Computed values

amorphous SiO2 with 4.1 OH per 100 Å² of surface, reaction O-H* + MoF6 → O-MoF5* + HF at a full inhibitor layer of acetylacetone (enol) (bound by Hacac → C5H7O2* + H*; 0.7 per nm²), 1.45 nm² slab cell, gas phase at 10 Pa by transition-state theory on HSE06-D3(BJ)//r2SCAN+rVV10 (remark: not checked against measurements; one patch of a glass that a learned potential made; the slab has a lower form; with estimated vibrations) => Arrhenius activation energy at 400 °C, relative to the adsorbed state 0.87 eV, log10 of the first-order rate constant for reaction of the adsorbed species, in s⁻¹, at 400 °C 5.9, log10 of the reverse rate constant in s⁻¹ at 400 °C 7.2, −kB d ln k_des/d(1/T) of the gaseous product at 400 °C 0.27 eV, decadic logarithm of the rate constant for release of the gaseous product from the surface in s⁻¹ at 400 °C 13.1, log10 of the probability of reaction per gas-surface collision at 400 °C -4.9
Cu(111) (clean surface), reaction [C5H4N]* + Hf(MeCp)2Me(OMe) → Me* + [C5H4N]Hf(MeCp)2(OMe)* (Hf(MeCp)2Me(OMe) = methoxo(methyl)bis(methylcyclopentadienyl)hafnium) at a full inhibitor layer of pyridine (bound by pyridine → C5H4N* + ½ H2; 4.7 per nm²), less one molecule per cell,, 1.48 nm² slab cell, gas phase at 10 Pa by transition-state theory on rev-vdW-DF2//r2SCAN+rVV10 (remark: not checked against measurements; from a constrained structure, not a true saddle; with estimated vibrations) => Arrhenius activation energy at 250 °C, relative to the adsorbed state 2.65 eV, log10 of the first-order rate constant for reaction of the adsorbed species, in s⁻¹, at 250 °C -12.8, log10 of the probability of reaction per gas-surface collision at 250 °C -24.6
bare Ru(0001), reaction Ru(cymene)(chd) → C16H21Ru* + H* (by C-H scission; Ru(cymene)(chd) = (1,3-cyclohexadiene)(p-cymene)ruthenium), 1.01 nm² cell, gas at 10 Pa by transition-state theory on r2SCAN+rVV10 (remark: this method missed its lab check on sticking probabilities; a higher saddle may lie on the way; crowded by its periodic images; the adsorbed molecule has a nearly broken bond; with estimated vibrations) => Arrhenius activation energy at 250 °C, relative to the adsorbed state 0.86 eV, log10(A / s⁻¹) for the reaction from the adsorbed state at 250 °C 12.7, log10 of the first-order rate constant for reaction of the adsorbed species, in s⁻¹, at 250 °C 4.4
amorphous Si3N4 functionalized with fluorine at 4.3 atoms/nm² and NH at 4.3 groups/nm², reaction N-H* + HfCl4 → N-HfCl3* + HCl, 1.16 nm² slab cell, gas phase at 10 Pa by transition-state theory on r2SCAN+rVV10 (remark: this method missed its lab check on sticking probabilities; its edge-sharing tetrahedra may be unusually reactive; one patch of a glass that a learned potential made; the slab has a lower form; with estimated vibrations) => Arrhenius activation energy at 250 °C, relative to the adsorbed state 1.09 eV, log10(A / s⁻¹) for the reaction from the adsorbed state at 250 °C 13.1, log10 of the first-order rate constant for reaction of the adsorbed species, in s⁻¹, at 250 °C 2.6, log10 of the reverse rate constant in s⁻¹ at 250 °C 10.7, log10 of the probability of reaction per gas-surface collision at 250 °C -5.9
amorphous HfO2 with 6.7 OH per nm², reaction O-H* + Hf(NEtMe)4 → O-Hf(NEtMe)3* + HNEtMe (Hf(NEtMe)4 = tetrakis(ethylmethylamido)hafnium) at a full inhibitor layer of bis(dimethylamino)dimethylsilane (bound by SiMe2(NMe2)2 + H* → SiC4H12N* + C2H7N; 1.7 per nm²), 1.19 nm² cell, gas at 10 Pa by transition-state theory on optB88-vdW//r2SCAN+rVV10 (remark: not checked against measurements; a surface atom is drawn up, over an unknown barrier; an unconfirmed saddle; one patch of a glass that a learned potential made; with estimated vibrations) => Arrhenius activation energy at 250 °C, relative to the adsorbed state 1.68 eV, log10 of the first-order rate constant for reaction of the adsorbed species, in s⁻¹, at 250 °C -5.2, log10 of the reverse rate constant in s⁻¹ at 250 °C 3.3, log10 of the probability of reaction per gas-surface collision at 250 °C -14.0
W(110) (clean surface), reaction Ta(NMe2)5 → Ta(NMe2)4* + NMe2* (Ta(NMe2)5 = pentakis(dimethylamido)tantalum) at a full inhibitor layer of acetylacetone (enol) (bound by Hacac → C5H7O2* + ½ H2; 2.7 per nm²), 1.48 nm² slab cell, gas phase at 10 Pa by transition-state theory on optB88-vdW//r2SCAN+rVV10 (remark: not checked against measurements; from a constrained structure, not a true saddle; with estimated vibrations) => Arrhenius activation energy at 250 °C, relative to the adsorbed state 5.09 eV, log10 of the first-order rate constant for reaction of the adsorbed species, in s⁻¹, at 250 °C -39.5, log10 of the probability of reaction per gas-surface collision at 250 °C -50.6
TiN(100) (clean surface), reaction [C2H5O]* + MoCl5 → Cl* + [C2H5O]MoCl4 at a full inhibitor layer of ethanol (bound by EtOH → C2H5O* + ½ H2; 6.7 per nm²), 1.78 nm² slab cell, gas phase at 10 Pa by transition-state theory on r2SCAN+rVV10 (remark: not checked against measurements; each molecule is taken to wait as the bound ion; from a constrained structure, not a true saddle; the adsorbed precursor is ionized, so this holds only at about one per cell; with estimated vibrations) => Arrhenius activation energy at 400 °C, relative to the adsorbed state 1.65 eV, log10(A / s⁻¹) for the reaction from the adsorbed state at 400 °C 10.8, log10 of the first-order rate constant for reaction of the adsorbed species, in s⁻¹, at 400 °C -1.6
Cl/Si0.5Ge0.5(100)-(2×1) (two Cl per dimer, one on each atom), reaction Cl* + SiH2Cl2 → H* + SiHCl3, 1.22 nm² slab cell, gas phase at 10 Pa by transition-state theory on rev-vdW-DF2//r2SCAN+rVV10 (remark: this method missed its lab check on sticking probabilities; one random arrangement of the alloy) => Arrhenius activation energy at 250 °C, relative to the adsorbed state 1.23 eV, log10 of the first-order rate constant for reaction of the adsorbed species, in s⁻¹, at 250 °C -0.5, log10 of the reverse rate constant in s⁻¹ at 250 °C -2.8, log10 of the probability of reaction per gas-surface collision at 250 °C -14.9
amorphous Al2O3 with 7.2 OH per 100 Å² of surface, reaction [C4H10O3P]* + Mo(cht)(CO)3 → [C4H10O3P]Mo(cht)(CO)2* + CO (Mo(cht)(CO)3 = tricarbonyl(cycloheptatriene)molybdenum) at a full inhibitor layer of butylphosphonic acid (bound by BuPO3H2 + OH* → PC4H10O3* + H2O; 5.4 per nm²), less one molecule per cell,, 1.11 nm² slab cell, gas phase at 10 Pa by transition-state theory on r2SCAN+rVV10 (remark: not checked against measurements; an unconfirmed saddle; one patch of a glass that a learned potential made; the reference layer relaxed to a lower form; the slab has a lower form; with estimated vibrations) => Arrhenius activation energy at 250 °C, relative to the adsorbed state 2.11 eV, log10(A / s⁻¹) for the reaction from the adsorbed state at 250 °C 11.8, log10 of the first-order rate constant for reaction of the adsorbed species, in s⁻¹, at 250 °C -8.5, log10 of the reverse rate constant in s⁻¹ at 250 °C 11.4, log10 of the probability of reaction per gas-surface collision at 250 °C -20.8
Mo(110) (clean surface), reaction Si(nPr)(OMe)3 → SiC5H13O2* + CH2O* + H* (in which further bonds part too; Si(nPr)(OMe)3 = trimethoxy(propyl)silane), 1.12 nm² slab cell, gas phase at 10 Pa by transition-state theory on r2SCAN+rVV10 (remark: this method missed its lab check on sticking probabilities; the adsorbed molecule has a nearly broken bond; with estimated vibrations) => Arrhenius activation energy at 250 °C, relative to the adsorbed state 0.35 eV, log10(A / s⁻¹) for the reaction from the adsorbed state at 250 °C 13.3, log10 of the first-order rate constant for reaction of the adsorbed species, in s⁻¹, at 250 °C 9.9
hydroxylated h-La2O3(0001) with 10.0 OH nm⁻², reaction O-H* + HfCl4 → O-HfCl3* + HCl, 1.20 nm² slab cell, gas phase at 10 Pa by transition-state theory on optB88-vdW//r2SCAN+rVV10 (remark: r2SCAN+rVV10 missed its lab check on sticking probabilities; a higher saddle may lie on the way; includes a rearrangement of the surface; other bonds change too; the saddle may be that of another motion; the slab has a lower form; the surface has many forms, and lower ones may exist; with estimated vibrations) => Arrhenius activation energy at 250 °C, relative to the adsorbed state 1.25 eV, log10 of the first-order rate constant for reaction of the adsorbed species, in s⁻¹, at 250 °C 0.8
Pt(111) (clean surface), reaction [C2H4O]H* + MoO2Cl2 → [C2H4O]MoO2Cl* + HCl at a full inhibitor layer of ethanol (bound by EtOH → C2H5O* + ½ H2; 4.2 per nm²), 1.67 nm² slab cell, gas phase at 10 Pa by transition-state theory on rev-vdW-DF2//r2SCAN+rVV10 (remark: not checked against measurements; an unconfirmed saddle; the reference layer relaxed to a lower form; with estimated vibrations) => Arrhenius activation energy at 400 °C, relative to the adsorbed state 0.40 eV, log10 of the first-order rate constant for reaction of the adsorbed species, in s⁻¹, at 400 °C 10.2, log10 of the reverse rate constant in s⁻¹ at 400 °C 11.4, log10 of the probability of reaction per gas-surface collision at 400 °C -5.0